At the CCSD(T)//ωB97X-D3(BJ) level, the NH2⁻ + SiF3 fragmentation channel in DEA to gaseous SiF3(NH2) (remark: not checked against measurements) shows a thermochemical reaction threshold ΔE(0 K) of 4.39 eV.
At the r2SCAN-D4//ωB97X-D3(BJ) level, the gas-phase dissociative ionization e⁻ + SiCl2(SMe2) → SiCl(SMe2) + Cl⁺ + 2 e⁻ (remark: not checked against measurements) shows a thermochemical reaction threshold ΔE(0 K) of 17.22 eV.
At the r2SCAN-D4//ωB97X-D3(BJ) level, the gas-phase ion-pair formation e⁻ + Mo(NtBu)(NH2) → Mo(NtBu)⁺ + NH2⁻ + e⁻ (remark: not checked against measurements) shows a thermochemical reaction threshold ΔE(0 K) of 9.28 eV.
According to ωB97M-V//ωB97X-D3(BJ), the process e⁻ + RuH(PF3) → RuH⁻ + PF3 (DEA, gas phase) (remark: not checked against measurements; spin-contaminated) has a thermochemical reaction threshold ΔE(0 K) of 1.27 eV.
At the PBE0-D3(BJ)//ωB97X-D3(BJ) level, the reaction TiHF3(g) + e⁻ → TiHF2⁺(g) + F⁻(g) + e⁻ (remark: not checked against measurements) shows a thermochemical reaction threshold ΔE(0 K) of 11.58 eV.
At the r2SCAN-D4//ωB97X-D3(BJ) level, the gas-phase ion-pair formation e⁻ + SnHBr2 → SnHBr⁺ + Br⁻ + e⁻ (remark: not checked against measurements) shows a thermochemical reaction threshold ΔE(0 K) of 7.63 eV.
According to B2GP-PLYP-D3(BJ)//ωB97X-D3(BJ), the dissociative attachment process e + SiFCl3 → F + SiCl3⁻ in the gas phase (remark: not checked against measurements) has a thermochemical reaction threshold ΔE(0 K) of 3.69 eV.
At the ωB97M-V//ωB97X-D3(BJ) level, the gas-phase dissociative ionization e⁻ + Nb(OEt)3 → Nb(OEt)2⁺ + OEt + 2 e⁻ (remark: not checked against measurements; a structure keeps a stray imaginary mode) shows a thermochemical reaction threshold ΔE(0 K) of 10.65 eV.
According to PBE0-D3(BJ)//ωB97X-D3(BJ), the gas-phase dissociative ionization e⁻ + Si(OH)2(OMe)2 → Si(OH)(OMe)2 + OH⁺ + 2 e⁻ (remark: not checked against measurements) has a thermochemical reaction threshold ΔE(0 K) of 18.59 eV.
At the ωB97M-V//ωB97X-D3(BJ) level, the Ir(CO)⁺ + NO⁻ channel in the electron-impact ion-pair dissociation of gas-phase Ir(CO)(NO) (remark: not checked against measurements; unsure, as CCSD(T) disagrees) shows a thermochemical reaction threshold ΔE(0 K) of 10.34 eV.
According to PBE0-D3(BJ)//ωB97X-D3(BJ), the gas-phase dissociative ionization e⁻ + Sn(SMe)4 → Sn(SMe)3⁺ + SMe + 2 e⁻ (remark: not checked against measurements) has a thermochemical reaction threshold ΔE(0 K) of 9.26 eV.
At the CCSD(T)//ωB97X-D3(BJ) level, the SnH2Cl + H⁻ channel of DEA to gaseous SnH3Cl (remark: not checked against measurements) shows a thermochemical reaction threshold ΔE(0 K) of 2.45 eV.
According to r2SCAN-D4//ωB97X-D3(BJ), the gas-phase dissociative electron attachment e⁻ + SnMe3(NSi2H6) → SnMe2(NSi2H6) + CH3⁻ (remark: not checked against measurements) has a thermochemical reaction threshold ΔE(0 K) of 2.78 eV.
At the r2SCAN-D4//ωB97X-D3(BJ) level, the gas-phase dissociative electron attachment e⁻ + Zr(OMe)4(CO) → Zr(OMe)3(CO)⁻ + OCH3 (remark: not checked against measurements) shows a thermochemical reaction threshold ΔE(0 K) of 2.92 eV.
At the PBE0-D3(BJ)//ωB97X-D3(BJ) level, the dissociative attachment process e + SbF2 → F + SbF⁻ in the gas phase (remark: not checked against measurements) shows a thermochemical reaction threshold ΔE(0 K) of 3.13 eV.
At the ωB97M-V//ωB97X-D3(BJ) level, the gas-phase ion-pair formation e⁻ + Ir(EtCp)(CO)2 → Ir(EtCp)(CO)⁻ + CO⁺ + e⁻ (remark: not checked against measurements) shows a thermochemical reaction threshold ΔE(0 K) of 15.50 eV.
At the PBE0-D3(BJ)//ωB97X-D3(BJ) level, the gas-phase ion-pair formation e⁻ + Me2NNH2 → NMe2⁺ + NH2⁻ + e⁻ (parent molecule: 1,1-dimethylhydrazine) (remark: not checked against measurements; a ground state's spin is unsure; the ion is taken intact, though it has a lower isomer) shows a thermochemical reaction threshold ΔE(0 K) of 10.63 eV.
At the r2SCAN-D4//ωB97X-D3(BJ) level, e + OsOF → F + OsO+ + 2e (dissociative ionization, gas phase) (remark: not checked against measurements; a ground state's spin is unsure) shows a thermochemical reaction threshold ΔE(0 K) of 14.04 eV.
According to ωB97M-V//ωB97X-D3(BJ), the dissociative attachment process e + HCN → N + CH⁻ in the gas phase (parent molecule: hydrogen cyanide) (remark: not checked against measurements) has a thermochemical reaction threshold ΔE(0 K) of 8.41 eV.
At the ωB97M-V//ωB97X-D3(BJ) level, the reaction WF3Cl3(g) + e⁻ → WF2Cl3⁺(g) + F⁻(g) + e⁻ (remark: not checked against measurements) shows a thermochemical reaction threshold ΔE(0 K) of 9.41 eV.
At the PBE0-D3(BJ)//ωB97X-D3(BJ) level, the gas-phase dissociative electron attachment e⁻ + GaMe(OiPr) → GaMe + OiPr⁻ (remark: not checked against measurements) shows a thermochemical reaction threshold ΔE(0 K) of 0.68 eV.
At the CCSD(T)//ωB97X-D3(BJ) level, the electron-induced loss of a singly charged oxygen cation from gas-phase Nb(O)H2 leaving neutral NbH2 and 2 free electrons (remark: not checked against measurements; some of this molecule's thresholds have a large triples correction) shows a thermochemical reaction threshold ΔE(0 K) of 21.46 eV.
According to ωB97M-V//ωB97X-D3(BJ), electron-impact ion-pair formation from gas-phase Mg(SH) giving Mg⁺ + SH⁻ (remark: not checked against measurements) has a thermochemical reaction threshold ΔE(0 K) of 7.25 eV.
At the ωB97M-V//ωB97X-D3(BJ) level, the EI fragmentation Si(NH2)4 + e⁻ → [NH2]⁺ + Si(NH2)3 + 2e⁻ (gas phase) (remark: not checked against measurements) shows a thermochemical reaction threshold ΔE(0 K) of 16.03 eV.